{"formula": "non-crystalline In–Ga–Zn oxide with [In]:[Ga]:[Zn] = 2:2:1", "case": "O atom (bonded to 3 In and 1 Ga; 2.99 Å from the defect) at interstitial H (charge +1; as a hydroxyl; nearest metals Ga at 2.3 Å, Ga at 2.5 Å, Ga at 2.5 Å, In at 2.6 Å and Zn at 3.0 Å)", "xc": "r2SCAN", "remark": "such values missed their lab check; a learned potential made the glass", "quadrupole coupling C_Q of ¹⁷O [MHz]": -3.59, "field-gradient asymmetry η": 0.66}
{"formula": "low-density amorphous InGaZnO₄ (5.53 g/cm³)", "case": "O atom (bonded to 1 Ga and 2 Zn; 2.60 Å from the defect) at interstitial H (charge +1; as a hydroxyl; nearest metals Zn at 2.6 Å, In at 2.7 Å, In at 2.8 Å, Ga at 3.2 Å and Ga at 3.2 Å)", "xc": "r2SCAN", "remark": "such values missed their lab check; a learned potential made the glass; includes a lasting rearrangement of the glass", "quadrupole coupling C_Q of ¹⁷O [MHz]": 4.63, "field-gradient asymmetry η": 0.34}
{"formula": "non-crystalline In–Ga–Zn oxide with [In]:[Ga]:[Zn] = 4:1:1", "case": "O atom (bonded to 3 In and 1 Zn; 3.63 Å from the defect) at interstitial H (charge -1; as a hydroxyl; nearest metals In at 2.3 Å, Zn at 2.4 Å, In at 2.5 Å, Zn at 2.5 Å and In at 2.7 Å)", "xc": "LAK on r2SCAN geometries", "remark": "such values missed their lab check; a learned potential made the glass; it may ionize in a larger cell; metals trap two of the electrons, and in HSE06 such forms are almost never as stable as charge +1", "quadrupole coupling C_Q of ¹⁷O [MHz]": 2.92}
{"formula": "amorphous In-Ga-Zn oxide (In:Ga:Zn = 10:1:1)", "case": "O atom (bonded to 2 In and 1 Ga; to 3 In without the defect; 2.83 Å from the defect) at interstitial H (charge -1; as a hydroxyl; nearest metals In at 2.5 Å, In at 2.8 Å, In at 2.8 Å, Ga at 2.8 Å and Zn at 2.9 Å)", "xc": "HSE06 on r2SCAN geometries", "remark": "such values missed their lab check; a learned potential made the glass; it may ionize in a larger cell; metals trap two of the electrons, and in HSE06 such forms are almost never as stable as charge +1; includes a lasting rearrangement of the glass", "quadrupole coupling C_Q of ¹⁷O [MHz]": 4.52}
{"formula": "non-crystalline In–Ga–Zn oxide with [In]:[Ga]:[Zn] = 1:3:2", "case": "O atom (bonded to 1 In and 3 Zn at 1.95 to 2.06 Å), no defects, quench #1", "xc": "r2SCAN with semicore states", "remark": "such values missed their lab check; a learned potential made the glass", "quadrupole coupling C_Q of ¹⁷O [MHz]": -2.98}
{"formula": "amorphous In-Zn-O with In:Zn = 5:1", "case": "O atom (bonded to 3 In; 2.70 Å from the defect) at an O vacancy (charge 0; the missing O was bonded to 3 In; nearest metals In at 1.9 Å, In at 2.5 Å, In at 2.5 Å, In at 3.1 Å and In at 3.3 Å)", "xc": "r2SCAN", "remark": "such values missed their lab check; a learned potential made the glass; it may ionize in a larger cell", "quadrupole coupling C_Q of ¹⁷O [MHz]": 3.97, "field-gradient asymmetry η": 0.52}
{"formula": "amorphous Ga-Zn-O with Ga:Zn = 1:2", "case": "O atom (bonded to 2 Ga and 2 Zn; 3.01 Å from the defect) at an O vacancy holding two H (charge +2; as one H on metal and a hydroxyl; the missing O was bonded to 2 Ga and 1 Zn; nearest metals Ga at 1.8 Å, Ga at 1.9 Å, Zn at 2.3 Å, Zn at 2.7 Å and Zn at 3.6 Å)", "xc": "r2SCAN", "remark": "such values missed their lab check; a learned potential made the glass", "quadrupole coupling C_Q of ¹⁷O [MHz]": 2.65, "field-gradient asymmetry η": 0.64}
{"formula": "amorphous Ga-Zn-O with Ga:Zn = 1:5", "case": "O atom (bonded to 2 Ga and 1 Zn; 2.87 Å from the defect) at interstitial H (charge -1; as H on metal; nearest metals Zn at 1.6 Å, Zn at 1.8 Å, Zn at 1.9 Å, Zn at 3.3 Å and Zn at 3.4 Å)", "xc": "HSE06 on r2SCAN geometries", "remark": "such values missed their lab check; a learned potential made the glass; usually not the lowest form at this charge; the sign means little, as η is near 1", "quadrupole coupling C_Q of ¹⁷O [MHz]": -4.62}
{"formula": "non-crystalline In–Ga–Zn oxide with [In]:[Ga]:[Zn] = 1:4:1", "case": "O atom (bonded to 2 Ga and 1 Zn; 3.96 Å from the defect) at an O vacancy (charge +2; the missing O was bonded to 1 In and 2 Ga; nearest metals In at 2.2 Å, Ga at 2.7 Å, Ga at 2.8 Å, In at 3.3 Å and Ga at 3.5 Å)", "xc": "HSE06 on r2SCAN geometries", "remark": "such values missed their lab check; a learned potential made the glass; the sign means little, as η is near 1", "quadrupole coupling C_Q of ¹⁷O [MHz]": -4.31}
{"formula": "amorphous In-Zn-O with In:Zn = 1:3", "case": "O atom (bonded to 4 Zn; 3.62 Å from the defect) at interstitial H (charge +1; as a hydroxyl; nearest metals Zn at 2.5 Å, Zn at 2.5 Å, Zn at 2.6 Å, Zn at 2.6 Å and Zn at 2.6 Å)", "xc": "HSE06 on r2SCAN geometries", "remark": "such values missed their lab check; a learned potential made the glass; includes a lasting rearrangement of the glass; the sign means little, as η is near 1", "quadrupole coupling C_Q of ¹⁷O [MHz]": 3.02}
{"formula": "non-crystalline In–Ga–Zn oxide with [In]:[Ga]:[Zn] = 3:1:2", "case": "O atom (bonded to 3 In and 1 Ga; 2.99 Å from the defect) at an O vacancy (charge 0; the missing O was bonded to 3 In; nearest metals In at 1.8 Å, In at 1.8 Å, In at 2.1 Å, Ga at 3.6 Å and Zn at 3.7 Å)", "xc": "LAK on r2SCAN geometries", "remark": "such values missed their lab check; a learned potential made the glass", "quadrupole coupling C_Q of ¹⁷O [MHz]": 1.46}
{"formula": "non-crystalline In–Ga–Zn oxide with [In]:[Ga]:[Zn] = 2:1:1", "case": "O atom (bonded to 2 In and 1 Zn; to 2 In and 1 Ga without the defect; 2.14 Å from the defect) at an O vacancy (charge +2; the missing O was bonded to 2 In and 2 Zn; nearest metals Zn at 1.8 Å, Zn at 2.1 Å, In at 2.3 Å, In at 2.7 Å and Ga at 3.3 Å)", "xc": "LAK on r2SCAN geometries", "remark": "such values missed their lab check; a learned potential made the glass; includes a lasting rearrangement of the glass", "quadrupole coupling C_Q of ¹⁷O [MHz]": 5.73}
{"formula": "non-crystalline In–Ga–Zn oxide with [In]:[Ga]:[Zn] = 5:1:3", "case": "O atom (bonded to 2 In and 2 Zn; 2.77 Å from the defect) at an O vacancy (charge +2; the missing O was bonded to 3 In and 1 Ga; nearest metals In at 2.3 Å, In at 2.3 Å, Ga at 2.5 Å, In at 2.6 Å and In at 3.4 Å)", "xc": "HSE06 on r2SCAN geometries", "remark": "such values missed their lab check; a learned potential made the glass; the sign means little, as η is near 1", "quadrupole coupling C_Q of ¹⁷O [MHz]": 2.62}
{"formula": "non-crystalline In–Ga–Zn oxide with [In]:[Ga]:[Zn] = 1:1:2", "case": "O atom (bonded to 2 In and 1 Zn; 3.17 Å from the defect) at an O vacancy holding one H (charge +1; as H on metal; the missing O was bonded to 1 In, 1 Ga and 2 Zn; nearest metals Zn at 1.9 Å, Zn at 1.9 Å, In at 2.3 Å, Ga at 2.9 Å and Ga at 3.6 Å)", "xc": "HSE06 on r2SCAN geometries", "remark": "such values missed their lab check; a learned potential made the glass", "quadrupole coupling C_Q of ¹⁷O [MHz]": 6.90}
{"formula": "amorphous Ga-Zn oxide (Ga:Zn = 1:1)", "case": "O atom (bonded to 2 Ga and 1 Zn; to 2 Ga and 2 Zn without the defect; 3.83 Å from the defect) at interstitial H (charge +1; as a hydroxyl; nearest metals Ga at 2.4 Å, Ga at 2.4 Å, Ga at 2.9 Å, Ga at 3.1 Å and Ga at 3.7 Å)", "xc": "r2SCAN", "remark": "such values missed their lab check; a learned potential made the glass", "quadrupole coupling C_Q of ¹⁷O [MHz]": 3.76, "field-gradient asymmetry η": 0.78}
{"formula": "amorphous In-Ga-O with In:Ga = 3:1", "case": "O atom (bonded to 4 In at 2.18 to 2.33 Å), no defects, quench #1", "xc": "LAK on r2SCAN geometries", "remark": "such values missed their lab check; a learned potential made the glass", "quadrupole coupling C_Q of ¹⁷O [MHz]": 1.44}